## Li₈Sb₂O₉ [#2]
HSE results
theoretical least direct gap: 4.51 eV

## nickel chromate (NiCrO₄) [#63]
a study of an altermagnet's splitting in HSE06 (with r2SCAN's k-mesh correction) results
remark: from a coarse k-mesh
mean altermagnetic splitting in HSE06: 0.024 eV

## Lu₂NCl₃ [#11]
HSE results
theoretical least direct gap: 4.39 eV
density: 6.03 g/cm³

## V₄LiO₈ [#6]
r2SCAN+U results
formation energy: -2.45 eV/atom

## TlRaCl3 [Pnma]
HSE results
theoretical least direct gap: 5.16 eV

## Cs2LiBiF6 [Fm-3m]
HSE results
theoretical band gap: 6.27 eV

## GaMgEu [#62]
GGA-PBE results
volume: 25.5 Å³/atom

## MnNaC₃N₃ [#148]
a learned potential, which relaxed it where DFT didn't results
volume, as a learned potential alone relaxes it: 16.37 Å³ per atom
formation energy, as a learned potential alone relaxes it: 0.046 eV per atom
energy above rivals, as a learned potential alone relaxes it: 326 meV per atom

## SiHTe [#148]
HSE results
theoretical band gap: 2.71 eV

## Zn₂MgP₂ [#164]
HSE results
theoretical band gap: 1.24 eV

## ThI2Cl2 [C2/c]
r2SCAN+rVV10 results
formation energy: -1.98 eV/atom

## TiK₂At₆ [#128]
r2SCAN+rVV10 results
theoretical least direct gap: 0.83 eV